First-principles data

Na3LiGe2O6 [P1] by r²SCAN -> ΔH_f -1.98 eV per atom
Na3H2(BH4) [#36] by r²SCAN -> ΔH_f -0.32 eV per atom
Pa4Ta4N11 (protactinium tantalum nitride) [#6] by r²SCAN -> ΔH_f -1.52 eV per atom
NaInS2 (sodium indium sulfide) [#141] by PBE -> ΔH_f -0.83 eV per atom
intermetallic YCuAl2 [#8] by r²SCAN -> ΔH_f -0.50 eV per atom
NaLiTe [F-43m] by r²SCAN -> ΔH_f -1.06 eV per atom
La2IrIn [Fm-3m] by PBE -> ΔH_f -0.41 eV per atom
AgCuF7 (silver copper fluoride) [#74] by PBE -> ΔH_f -1.02 eV per atom
RbAg4Br5 (rubidium silver bromide) [#82] by r²SCAN+rVV10 -> ΔH_f -0.67 eV per atom
MnPd2 [Pnma] by PBE -> ΔH_f -0.26 eV per atom
ZrOsH3 (zirconium osmium hydride) [#63] by r²SCAN -> ΔH_f -0.38 eV per atom
Cs2TlBiF6 (cesium thallium bismuth fluoride) [#225] by r²SCAN+rVV10 -> ΔH_f -2.63 eV per atom
W2KrTe4 [#164] by r²SCAN -> ΔH_f -0.07 eV per atom
YCr3(BO3)3 [#155] by PBE -> ΔH_f -2.21 eV per atom
Cs2TiS3 (cesium titanium sulfide) [#63] by PBEsol -> ΔH_f -1.44 eV per atom
CsFeO2 (cesium iron oxide) [#122] by HSE06 -> ΔH_f -1.74 eV per atom
Sr5Fe6O18 (strontium iron oxide) [#187] by r²SCAN -> ΔH_f -2.08 eV per atom
Heusler LiRh2Si by r²SCAN -> ΔH_f -0.88 eV per atom
chromium(II,III) fluoride [#15] by r²SCAN+U -> ΔH_f -2.89 eV per atom
Rb3RhO3 (rubidium rhodium oxide) [#63] by r²SCAN -> ΔH_f -1.22 eV per atom
V4Ni7Sb4 (vanadium nickel antimonide) [#111] by r²SCAN -> ΔH_f -0.10 eV per atom
Mn2PN3 [#1] by r²SCAN+rVV10 -> ΔH_f -0.55 eV per atom
Lu2BiO (lutetium bismuth oxide) [#129] by HSE06 -> ΔH_f -1.86 eV per atom
K2PtF4 (potassium platinum fluoride) [#123] by r²SCAN+rVV10 -> ΔH_f -2.33 eV per atom
Cs3Na2Ni2F12 (cesium sodium nickel fluoride) [#8] by r²SCAN+U -> ΔH_f -2.49 eV per atom
Ca4MgO5 (calcium magnesium oxide) [#8], spin polarisation off by r²SCAN+U -> ΔH_f -3.15 eV per atom
intermetallic Zr2Hg [#139] by r²SCAN -> ΔH_f -0.20 eV per atom
K2MnPdF6 (potassium manganese palladium fluoride) [#225] by r²SCAN+U -> ΔH_f -2.59 eV per atom
SrPtGe [P213] by r²SCAN -> ΔH_f -1.00 eV per atom
intermetallic Ca4LaMg4In [#123] by PBE -> ΔH_f -0.17 eV per atom
ordered Rb0.5Na2.5As [#71] by HSEsol -> ΔH_f -0.41 eV per atom
Y4MgNi2BiF [#140] by r²SCAN -> ΔH_f -1.09 eV per atom